First-principles data

Task: estimate the r²SCAN+rVV10 result for PH3 on clean GaP(110) (coverage 0.80 per nm², intact).
Answer: shortest P_ads–Ga_surf bond distance 2.48 angstrom and largest-magnitude change in P-H bond length on adsorption (signed) -0.013 angstrom